First-principles data

rhombohedral Pd$_2$S$_3$ (R$\bar{3}$m) / rVV10 / softest optical mode frequency at q = 0 (negative if unstable) 78.03 cm⁻¹
cubic Fe$_3$In (Pm$\bar{3}$n), on the lattice of Fe3Cd / r2SCAN meta-GGA / D(E) averaged from about 0.2 eV below to about 0.2 eV above E$_F$ 0.614 states/eV per atom / spin polarization near the Fermi level -35.00 % / maximum local spin moment 2.798 Bohr magnetons
monoclinic C$_{10}$H$_{10}$Br$_2$O$_2$ (Cc), at 2 GPa / HSE06+D3 / theoretical direct band gap 2.595 eV / hole conductivity effective mass (directional harmonic mean) 1.998 mₑ
cubic Au$_3$Cu (Pm$\bar{3}$m) / TM (remark: doubtful) / D(E) averaged from about 0.2 eV below to about 0.2 eV above E$_F$ 0.331 states/eV per atom
tetragonal Pb$_4$MgS$_3$Se$_2$ (I4mm) / DFT (PBEsol) / hole conductivity effective mass (directional harmonic mean) 0.239 mₑ
D019 Fe$_3$Ga / DFT (PBEsol) / magnetic moment 1.59 μB per atom
TiRu5Al4 (P4/mmm), at 5 GPa / M06-SX / theoretical energy band gap 0.00 eV
tetragonal CaNiN (P4/mmm), +1.6% uniaxial strain along [001], other dimensions held / PBEsol+DMFT / theoretical energy band gap 0.00 eV
tetragonal YFeIrSi$_2$ (I$\bar{4}$m2), +1% biaxial strain in the (001) plane / r2SCAN+rVV10 / V/N 15.7 Å^3/atom
orthorhombic FeP$_3$O$_7$ (C222$_1$) / AM05 (remark: not the ground state; doubtful) / V/N 9.9 Å^3/atom
tetragonal Ta$_2$Si (I4/mcm) / vdW-DF3-opt1 / D(E) averaged from about 0.2 eV below to about 0.2 eV above E$_F$ 0.581 states/eV per atom
trigonal TaNb$_2$S$_3$Se$_3$ (P3m1) / r2SCAN+D3(BJ) / formation energy per atom -1.09 eV/atom